Calculated properties

We ran r2SCAN on the (0 0 1) TiHf2C2 surface (space group #12) (17.6 Å slab) and found that its mean distance to the nearest neighbour is 2.129 Å, its distance between the film's outermost nuclei is 16.31 Å and its shortest distance between two atoms is 1.932 Å.